hexagonal close-packed Ru, +1% [1-100] uniaxial strain by r2SCAN → mean ε_trans -0.226 %
wurtzite CdS [P63mc], +1% uniaxial strain along [11-20] by r2SCAN → mean ε_trans -0.373 %
BeZnSe₂ [P3m1], -3% [0001] uniaxial strain by r2SCAN → mean ε_trans 0.678 %
Cd8S6SeTe [R3m], -2% uniaxial strain along [0001] by r2SCAN → mean ε_trans 0.625 %
Sc₂Co₃Ga [R-3m], +0.5% [1-100] uniaxial strain by r2SCAN → mean ε_trans -0.144 %
Al₂PAs [P3m1], +3% [0001] uniaxial strain by r2SCAN → mean ε_trans -0.519 %
VPd₇ [I4/mmm], +2% [110] uniaxial strain by r2SCAN → mean ε_trans -0.645 %
Sn₃PtS₆Se₂ [P3m1], -2.4% [11-20] uniaxial strain by r2SCAN+D3(BJ) → mean ε_trans 0.694 %
RbScO₂ [P6₃/mmc], -2% [1-100] uniaxial strain by r2SCAN → mean ε_trans 0.427 %
Ga₃AlN₄ [R3m], +0.8% [11-20] uniaxial strain by HSE06 → mean ε_trans -0.198 %
CoSn₂ [I4/mcm], -3% [110] uniaxial strain by r2SCAN → mean ε_trans 0.814 %
BaMg₃La₂ [P4/mmm], -1.5% [110] uniaxial strain by r2SCAN → mean ε_trans 0.330 %
hexagonal FeGe [P6/mmm], -2.4% [1-100] uniaxial strain by r2SCAN → mean ε_trans 0.568 %
hexagonal WSi2 [P6222], -0.5% uniaxial strain along [1-100] by r2SCAN → mean ε_trans 0.096 %
Hg₄SSeTe₂ [I-42m], +2.4% [110] uniaxial strain by r2SCAN → mean ε_trans -0.877 %
Al₄PAs₂Sb [R3m], +2% [0001] uniaxial strain by r2SCAN → mean ε_trans -0.382 %
La6IrO12 [R-3], +2.4% uniaxial strain along [0001] by HSE06 → mean ε_trans -0.661 %
Sc₃S₂ [R-3m], +2.4% [0001] uniaxial strain by r2SCAN → mean ε_trans -0.667 %
SnSTe [P6₃mc], +2% [1-100] uniaxial strain by r2SCAN+D3(BJ) → mean ε_trans -0.689 %
V₃Ni₂ [I4/mmm], +1% [001] uniaxial strain by r2SCAN → mean ε_trans -0.279 %
CdSiP₂ [I-42d], +2.4% [110] uniaxial strain by r2SCAN → mean ε_trans -0.740 %
LaNbO4 [I41/a], +3% uniaxial strain along [001] by r2SCAN → mean ε_trans -0.678 %
SiGe₉ [I-4m2], +1.6% [110] uniaxial strain by HSE06 → mean ε_trans -0.400 %
chalcopyrite ZnSiP₂ [I-42d], -2% [110] uniaxial strain by r2SCAN → mean ε_trans 0.453 %